Simulation summary

When CH2CH(CH2)O* → CH2CHCH2* + O* on Mo(110) is calculated with r2SCAN+rVV10//rev-vdW-DF2 (remark: not checked against measurements), the reaction energy (each species adsorbed separately) is -2.00 eV.
When CCHCHCHCC(a) → CCCHCHCC(a) + H(a) on NiAl(110)-Al/Ni is calculated with rev-vdW-DF2 (remark: not checked against measurements), the reaction energy (each species adsorbed separately) is 0.17 eV.
We ran r2SCAN+rVV10 on the reaction O-H* + WF6 → O-WF5* + HF at a full inhibitor layer of bis(dimethylamino)dimethylsilane (bound by SiMe2(NMe2)2 + H* → SiC4H12N* + C2H7N; 1.8 per nm²), less one molecule per cell, on OH-terminated amorphous Al2O3 (7.2 OH nm⁻²) (1.11 nm² supercell) (remark: not checked against measurements; one patch of a glass that a learned potential made; other bonds change too; the slab has a lower form) and found that its reaction energy (from the separated reactants to the adsorbed products) is -1.78 eV and its reaction energy (from the separated reactants to the separated products) is -0.98 eV.
When the reaction MoO2Cl2 → MoO2Cl* + Cl* on clean Cu(111) surface (0.88 nm² supercell) is calculated with RPBE//r2SCAN+rVV10 (remark: not checked against measurements), the reaction energy (from the separated reactants to the adsorbed products, with the surface annealed) is 0.17 eV.
We ran r2SCAN on r2SCAN+rVV10 geometries on the reaction P-O + HF → P-F + H-O of one molecule with one P-O bond in phosphosilicate glass (P/Si molar ratio 0.125, simulated as Si32P4O74) (typical-bond average, N = 3) (remark: the same calculation in r2SCAN+rVV10 missed its lab check on reaction energies; the glass is a bond-switching model) and found that its reaction energy (from the free gas and the empty glass, negative if favourable) is -0.01 eV.
We ran optB88-vdW//rev-vdW-DF2 on H atom transfer from adsorbed CH3CCHCCH2 to the Al-terminated RuAl(100) surface, leaving CH2CCHCCH2* (remark: not checked against measurements) and found that its reaction energy (each species adsorbed separately) is 0.56 eV.
When the reaction O-H* + O-Hf(OMe)3* → (O)2Hf(OMe)2* + MeOH (later ligand exchange; following O-H* + Hf(OMe)4 → O-Hf(OMe)3* + MeOH; the grafted Hf is bonded to one O and two OH of the surface) on amorphous SiO2 with a surface OH concentration of 4.1 per nm² (1.45 nm² surface cell) is calculated with r2SCAN+rVV10 (remark: not checked against measurements; one patch of a glass that a learned potential made), the reaction energy (to the separated products) is 0.57 eV, the reaction energy (to the adsorbed products, before desorption) is -0.17 eV and the desorption energy of the gaseous product is 0.74 eV.
We ran r2SCAN+rVV10//rev-vdW-DF2 on Ta(CH3OH)(CH3O)(NH)* → Ta(CH3O)(NH)* + CH3OH* on the N-terminated ε-TaN(10-11) surface (remark: this method puts whole depositions too far uphill) and found that its reaction energy (each species adsorbed separately) is -0.38 eV.